First-principles data

- InGaZnO4 in a low-density amorphous state at 4.75 g/cm³, O atom (bonded to 1 In and 2 Ga; 3.30 Å from the defect) at an O vacancy holding one H (charge +1; as H on metal; the missing O was bonded to 2 In and 1 Ga; nearest metals Ga at 1.8 Å, In at 2.3 Å, In at 2.7 Å, Zn at 3.2 Å and In at 3.5 Å): HSE06 on r2SCAN geometries (remark: such values missed their lab check; a learned potential made the glass) quadrupole coupling C_Q of ¹⁷O 5.33 MHz
- electron-impact dissociative attachment of SiH(NSi2H6) gas forming Si(NSi2H6) and H⁻: ωB97M-V//ωB97X-D3(BJ) (remark: not checked against measurements) thermochemical threshold energy at 0 K 2.48 eV
- amorphous In-Ga-Zn oxide (In:Ga:Zn = 1:3:2), Zn atom (bonded to 4 O; 3.54 Å from the defect) at an O vacancy (charge 0; the missing O was bonded to 1 In, 1 Ga and 1 Zn; nearest metals Ga at 1.4 Å, Zn at 1.6 Å, In at 2.4 Å, Ga at 3.1 Å and In at 3.4 Å): HSE06 on r2SCAN geometries (remark: such values missed their lab check; a learned potential made the glass) quadrupole coupling C_Q of ⁶⁷Zn 26.1 MHz
- amorphous Ga-Zn oxide (Ga:Zn = 1:5), Ga atom (neighbours O at 1.83, 1.84, 1.87 and 1.93 Å; nearest metal Zn at 2.87 Å), defect-free, quenched sample 1: HSE06 ΔSCF on r2SCAN geometries (remark: not checked against measurements; a learned potential made the glass) core-level Ga 2p binding-energy shift (relative to its element's mean in the defect-free film) 0.11 eV
- the aqueous equilibrium [Fe(H2O)6]²⁺ + C6H4N3⁻ ⇌ [Fe(C6H4N3)(H2O)5]⁺ + H2O, ligand, in any protonation state: benzotriazole: PBE0-D3(BJ)/SMD//B3LYP-D4 with 12 explicit outer waters (remark: the same calculation in ωB97M-V/SMD missed its lab check; the method's mean absolute error on like measurements is 2.2 log units) log10 of the binding constant at 25 °C 4.8
- 4H-SiC (P63mc), La on C's site, on the 2b site with 4 Si neighbours at a mean 1.88 Å: r2SCAN (remark: the spin is unsure) unpaired electrons (charge +4) 1, unpaired electrons (charge 0) 1, unpaired electrons (charge -1) 0.0, local moment on the La atom (charge +4, in its PAW sphere) 0.17 μB, local moment on the La atom (charge 0, in its PAW sphere) 0.04 μB
- monoclinic zirconia, N at the O position, Wyckoff position 4e, coordinated by 3 Zr and 1 O at an average distance of 2.21 Å: r2SCAN (remark: the spin is unsure) unpaired electrons (charge +5) 0.0, unpaired electrons (charge +4) 1, unpaired electrons (charge +2) 1, unpaired electrons (charge 0) 1, unpaired electrons (charge -1) 0.0, local moment on the N atom (charge +4, in its PAW sphere) 0.38 μB
- Ti located at the Σ7 (0001) twist grain boundary of hcp Ru, 1 solute atom per 1.33 nm²: RPBE (remark: only its sign in r2SCAN was checked against measurements) Rice-Wang change in the work of separation per solute atom (negative if embrittling) (solute at its most stable site on either fracture surface) -0.09 eV
- reaction SnF2Cl2(g) + e⁻ → SnF2Cl⁻(g) + Cl(g): B2GP-PLYP-D3(BJ)//ωB97X-D3(BJ) (remark: not checked against measurements) thermochemical threshold energy at 0 K -0.66 eV
- silicon, complex of substitutional Se and the O interstitial, charge +1, Cs symmetry, local vibrational mode: the highest of 2, an asymmetric Si-O-Si stretch: r2SCAN isotope shift of the harmonic wavenumber (¹⁸O in place of ¹⁶O at the defect's O) -50.4 cm-1
- calcium monosilicide (Cmcm), Ca self-interstitial: r2SCAN (remark: not checked against measurements; uses lower magnetic states in which it wasn't relaxed) effective formation energy (stoichiometric crystal at 300 °C) 3.86 eV
- amorphous Ga-Zn mixed oxide with a molar Ga-to-Zn ratio of 1:2, Ga atom (bonded to 4 O; 3.69 Å from the defect) at interstitial H (charge +1; as a hydroxyl; nearest metals Ga at 2.4 Å, Zn at 2.5 Å, Zn at 2.6 Å, Ga at 2.8 Å and Zn at 3.1 Å): r2SCAN (remark: such values missed their lab check; a learned potential made the glass) quadrupole coupling C_Q of ⁷¹Ga 17.8 MHz, field-gradient asymmetry η 0.72
- clean TiN(100) surface, reaction Ru(EtCp)(dmpd) → Ru(dmpd)* + EtCp* (Ru(EtCp)(dmpd) = (2,4-dimethylpentadienyl)(ethylcyclopentadienyl)ruthenium) at a full inhibitor layer of butanal (bound by butanal → C4H7O* + ½ H2; 5.6 per nm²), less one molecule per cell,, supercell area 1.78 nm², p_gas = 10 Pa: transition-state theory on rev-vdW-DF2//r2SCAN+rVV10 (remark: not checked against measurements; a structure isn't fully relaxed; a surface atom is drawn up, over an unknown barrier; from a constrained structure, not a true saddle; its electronic state is in doubt; with estimated vibrations) log10 of the rate constant of the reaction from the adsorbed state in s⁻¹ (250 °C) -53.0
- the reaction Ti(CH3)2* → Ti(CH3)* + CH3* on Si-terminated TiSi(210) (axes b < c < a): harmonic transition-state theory on RPBE//rev-vdW-DF2 log10 of the forward rate constant in s⁻¹ (200 °C) 0.2, log10 of the forward rate constant in s⁻¹ (300 °C) 2.3, log10 of the forward rate constant in s⁻¹ (400 °C) 3.8, log10 of the backward rate constant in s⁻¹ (300 °C, per site at unit coverages) 11.1
- wurtzite AlN alloyed with Mg and Zr at 16.7% and 16.7% of the cation sites, respectively, (0001) layer biaxially strained by 0%, one quasi-random Al32Mg8Zr8N48 structure, one polar domain: PBEsol (remark: the same calculation in r2SCAN+rVV10 missed its lab check) piezoelectric constant d33,f of a clamped film (along its normal) 11.97 pm/V
- rhodium silicide (Pnma), C at the Si position: r2SCAN (remark: not checked against measurements) formation energy relative to that of C's most stable site (extreme Rh-rich limit, where a native defect costs no energy) 0.00 eV, formation energy relative to that of C's most stable site (extreme Si-rich limit, where a native defect costs no energy) 2.62 eV, formation energy relative to that of C's most stable site (chemical potentials midway between their two extremes) 0.01 eV
- (100) slab in vacuum with 6 cation layers cleaved from bulk rock-salt MgO (space group Fm-3m), bare surfaces: r2SCAN+rVV10 (remark: not checked against measurements) effective coordination number in cation layer 1 (counted from the surface, mean of both faces) 5.0, effective coordination number in cation layer 2 (counted from the surface, mean of both faces) 6.0, effective coordination number in cation layer 3 (counted from the surface, mean of both faces) 6.0
- aluminum nitride (F-43m), shear displacement of 1/2[1-10] across the (111) slip plane, shuffle set: r2SCAN slip vector length 3.090 Å
- gaseous Ti(SMe)4⁺, doublet, rearranged, cation of: tetrakis(methanethiolato)titanium: ωB97X-D3(BJ) zero-point energy 4.288 eV
- interstitial H near the interface of a-SiO2 on a-InGaZnO4 (interface model 2), depth of 0.4 Å in amorphous SiO2 from interface 2, 1 O neighbor(s) in charge state +1, 1 Zn neighbor(s) in charge state -1: TASK (remark: one site in one model; its depth differs with its charge; the same calculation in HSE06 missed its lab check) transition level above valence band of amorphous InGaZnO4 (+1/-1) 2.46 eV
- zinc-blende InP (F-43m), interstitial In, charge +2, spin 1/2, about Td symmetry, nucleus: P with 4 In at 2.52 to 2.57 Å, 4.96 Å from the atom with the most spin, mean of 12 alike: HSE06 (remark: the isotropic part lacks core polarization) principal ³¹P hyperfine value (smallest in size) 6.86 MHz, principal ³¹P hyperfine value (middle in size) 7.00 MHz, principal ³¹P hyperfine value (largest in size) 9.83 MHz
- bare W(110) surface, C atom (bonded to H, C and S, and to W of the surface; one of 2 alike) of intact adsorbed thiophene, 0.88 nm⁻² coverage: r2SCAN+rVV10 (remark: at best metastable, as a reacted form is lower) bond length C-H 1.08 Å, bond length C-C 1.48 Å, bond length C-S 1.81 Å, bond length C-W (to the surface) 2.16 Å, height above the adsorbate-free surface's top heavy atom 2.2 Å
- amorphous HfO2 on amorphous Al2O3, model's 3 O atoms bonded to two Al in the amorphous Al2O3 in a stack: PBEsol on HSE06 geometries (remark: atoms' shifts narrowly missed their lab check; one small model of the interface; the band offset between the layers probably has the wrong sign) mean initial-state O 1s binding-energy shift (relative to the mean line inside the amorphous HfO2) -0.78 eV, lowest initial-state O 1s binding-energy shift (relative to the mean line inside the amorphous HfO2) -1.00 eV, highest initial-state O 1s binding-energy shift (relative to the mean line inside the amorphous HfO2) -0.49 eV
- 2H-tungsten disulfide, Pd at the W position: DD-RSH-CAM (remark: less sure for a partly filled d or f shell; a charge may not be stable) transition level above valence band (-1/-2) 1.42 eV, transition level below conduction band (-1/-2) 0.20 eV
- SiH3-SnH3 + HO2⁻ reaction in aqueous solution (Si–Sn bond oxidation, SiGeSn cluster model), explicit solvation by 3 extra waters, 1 molar etchant, oxidation in more than one elementary step: ωB97M-V/C-PCM//B3LYP-D4 (remark: this method missed its lab check) Gibbs energy barrier at 25 °C (largest rise from the reactants or any minimum reached first) 30.3 kJ/mol, log10 of the Eyring rate per bond in s⁻¹ (25 °C, 1 mol/L of etchant) 7.5
- bare Rh(111), Cl atom (in Cl2Si; bonded to Si, and to Rh of the surface; one of 2 alike) of reacted Si2Cl6 (split into 2 × Cl2Si (on Rh) and 2 × Cl (on Rh)), coverage 1.01 per nm²: r2SCAN ΔSCF on r2SCAN+rVV10 geometries (remark: not checked against measurements; other products may be lower) core-level Cl 2p3/2 binding-energy shift (relative to Cl bonded to Si in gaseous Si2Cl6, after adding the adsorbate-free surface's work function) -2.52 eV, initial-state part of the Cl 2p3/2 shift (relative to Cl bonded to Si in gaseous Si2Cl6, after adding the adsorbate-free surface's work function) 0.21 eV, final-state (screening) part of the Cl 2p3/2 shift (relative to Cl bonded to Si in gaseous Si2Cl6, after adding the adsorbate-free surface's work function) -2.73 eV
- nitrogen vacancy (V_N) in the vicinity of the Si3N4/Si(111) interface, distance to interface 2 = 4.2 Å, in a-Si3N4, Si coordination number 3: HSE06 (remark: one site in one model; includes a wider rearrangement of the stack; not converged with the cell's size; this method missed its lab check) mass-weighted displacement ΔQ between the charge states (+1/0) 2.6 amu^½ Å
- the reaction CH3CH* → CH2CH* + H* on Si-terminated tetragonal MoSi2(112): RPBE//rev-vdW-DF2 (remark: not checked against measurements) reaction energy (each species adsorbed separately) -0.13 eV
- reaction IrCl(CO)3* + AlCl2* → Ir(CO)3* + AlCl3* on the Al/Ir-terminated IrAl(110) surface: harmonic transition-state theory on r2SCAN+rVV10//rev-vdW-DF2 (remark: the same calculation in rev-vdW-DF2 missed its lab check on barriers; only an estimate, as no saddle converged) log10 of the forward rate constant in s⁻¹ (200 °C, per site at unit coverages) 12.2, log10 of the forward rate constant in s⁻¹ (300 °C, per site at unit coverages) 12.4, log10 of the forward rate constant in s⁻¹ (400 °C, per site at unit coverages) 12.5, log10 of the backward rate constant in s⁻¹ (300 °C, per site at unit coverages) 7.2
- Ir(111) with one fcc-bound O atom per four top-layer Ir atoms (2×2 periodicity), Ru atom (in C10H9Ru; bonded to 10 C) of the adsorbed product of the step RuCp2 → C10H9Ru* + H* (RuCp2 dissociates at a C-H bond of a ring), 0.98 nm⁻² coverage: RPBE ΔSCF on r2SCAN+rVV10 geometries (remark: its lab check passed, but had no case like this; its calibration, in a metal, may not carry over; the product may have lower forms; less sure for a transition metal in a compound) core-level Ru 3d5/2 binding energy (from the Fermi level, calibrated to one measured line) 279.92 eV
- Pca2_1 Hf0.5Zr0.5O2:(Y,Ti) with 12.5% Y and 6.25% Ti on the cation sublattice and 3.12% charge-compensating V_O on the O sublattice, 0 GPa, Hf13Zr13Y4Ti2O62 quasirandom supercell, single configuration: HSE06 on r2SCAN+rVV10 geometries (remark: not checked against measurements) calculated band gap (counting any defect levels) 4.57 eV
- low quartz (silica), complex of Zr at the Si position and an O self-interstitial, net charge 0 e: r2SCAN Bader charge of O (mean over 3 atoms 3.0 Å from the defect's centre) -1.61 e, Bader charge of O (one atom 3.5 Å from the defect's centre) -1.61 e, Bader charge of Si (one atom 3.6 Å from the defect's centre) 3.23 e, Bader charge of O (one atom 3.7 Å from the defect's centre) -1.61 e, Bader charge of Si (one atom 3.9 Å from the defect's centre) 3.23 e, Bader charge of O (one atom 4.2 Å from the defect's centre) -1.61 e